Simulation summary

Task: estimate the r2SCAN result for the orthorhombic YNbB4 (211) surface in Pbam.
Answer: γ_surf 2.19 J m⁻²